When RbO₄Cl in P4₂/nmc is calculated with LDA (remark: doubtful: it includes the strain energy of another functional's geometry), the ΔHf is -0.96 eV/atom. Experiment gives RbO4Cl (orthorhombic, Pnma) a formation enthalpy of -434.4 kJ/mol (298 K).

When TiV₃S₂Se₄Te₂ in P3m1 is calculated with SOGGA (remark: doubtful: it includes the strain energy of another functional's geometry), the ΔHf is -0.70 eV/atom.

When BaAl2HfO6 in P4/mmm is calculated with MACE-MPA-0 (machine-learned potential), the ΔHf is -2.97 eV/atom.

When HfTaSe₃Te in P3m1 is calculated with vdW-DF, the ΔHf is -0.96 eV/atom.

We ran PBEsol on CdSnCl6 in P312 and found that its ΔHf is -0.98 eV/atom.

We ran r2SCAN on W₅Sn in Cmmm and found that its ΔHf is 0.35 eV/atom.

When ScOs₂ in Fd-3m is calculated with HSE06, the ΔHf is -0.32 eV/atom.

When Rh₃Ni₃Ru₂Al₈ in P4mm is calculated with LDA (remark: doubtful: it includes the strain energy of another functional's geometry), the ΔHf is -0.86 eV/atom.

We ran OFR2 on Co₂AgSn₄ in R-3m (remark: doubtful: it includes the strain energy of another functional's geometry) and found that its ΔHf is -0.03 eV/atom.

We ran PBEsol on VCu₃ in Fm-3m and found that its ΔHf is 0.15 eV/atom.

We ran r2SCAN on FePd in R-3m (remark: doubtful: it includes the strain energy of another functional's geometry) and found that its ΔHf is -0.02 eV/atom.

When Mo2CoNiSi2 in F-43m is calculated with r2SCAN, the ΔHf is -0.06 eV/atom.

When MgCu₂In₂S₅ in Cc is calculated with PET-OMat-S (machine-learned potential), the ΔHf is -0.67 eV/atom.

When SrMgZn₂Ga₂ in P-3m1 is calculated with r2SCAN, the ΔHf is -0.34 eV/atom.

When LaZnGa in Imm2 is calculated with r2SCAN, the ΔHf is -0.61 eV/atom.

When AlTaO4 in Cmcm is calculated with WC (remark: doubtful: it includes the strain energy of another functional's geometry), the ΔHf is -2.78 eV/atom.